Formula  Symmetry  Method  ρ [g cm⁻³]  Formation energy ΔEcp relative to the most competing phases [meV/atom]  Cohesion energy [eV/atom]
CaLu2ZrS6  C2/m, #12  r2SCAN  4.51  0  5.62
NaTl4Nb3O14  R-3m, #166  r2SCAN  7.67  20  5.01
HgMo2Te4  P-3m1  r2SCAN+rVV10  8.12  19  3.50
ordered In0.9375Ga0.0625S  Pm, #6  r2SCAN+rVV10  5.08  8  3.56